MgZnS2 (P3m1)
functional: HSEsol
conduction-band effective mass: 0.22 m_0